Simulation summary

grain boundary diffusion of Ga along the Σ7 (321)[-111] symmetric tilt boundary in fcc Al | PBEsol (remark: the same calculation in r2SCAN missed its lab check) | segregation energy relative to the most stable site in bulk Al (negative = favourable) -0.21 eV